We ran r²SCAN+rVV10 on Sn3Sb4 [R-3m] and found that its volume is 29.2 Å³ per atom. When SrPbMnCl<sub>6</sub> (strontium lead manganese chloride) [P-31c, no. 163] is calculated with r²SCAN+U+rVV10, the energy of formation is -1.90 eV per atom. When SrCa2ZnO4 [Cmcm] is calculated with DFT (r2SCAN), the computed band gap is 3.65 eV. We ran DFT (r2SCAN) on the La-Rh-Pd compound La<sub>2</sub>RhPd<sub>2</sub> [Amm2, no. 38] and found that its resistivity times mean free path along worst axis is 23.8 ×10⁻¹⁶ Ω m².